- CdCrPuO6 [P-31c]: r2SCAN+U computed smallest valence-to-conduction band separation at the same k-point 0.67 eV, computed fundamental gap including spin–orbit effects 0.57 eV
- NiIn₃Sn [No. 12]: r2SCAN meta-GGA cell volume per atom 23 Å³ per atom
- Sc₂HfNi₄Ge₂Si₂ [No. 71]: r2SCAN meta-GGA electronic density of states at the Fermi level N(E_F) 0.54 per eV per atom
- LaMg3Sb3 [R-3]: r2SCAN+rVV10 energy above hull (E_hull) 0.0 meV/atom, E_coh 3.37 eV/atom, D_calc 4.44 g cm⁻³, energy of formation including the spin-orbit interaction -0.787 eV/atom
- CsGa(SO₄)₂ [No. 147]: r2SCAN meta-GGA electron density-of-states effective mass 0.64 mₑ, effective density of states in the conduction band at room temperature 1.3e+19 cm^-3, energy of the next conduction band above the lowest one 1.94 eV, hole effective mass m_p* 4.6 mₑ, hole DOS effective mass 6.9 mₑ, effective density of states in the valence band at room temperature 4.6e+20 cm^-3
- La2MnFeO6 [C2/m]: r2SCAN+U total magnetic moment per atom 0.0 μB per atom
- Cs₄PaO₅ [No. 79]: r2SCAN+rVV10 ΔH_f -2.3 eV/atom
- NiAuZn [Cm]: r2SCAN meta-GGA single-crystal elastic constant C11 219 GPa, single-crystal elastic constant C12 137 GPa, single-crystal elastic constant C13 113 GPa, single-crystal elastic constant C22 210 GPa, single-crystal elastic constant C23 143 GPa, single-crystal elastic constant C33 207 GPa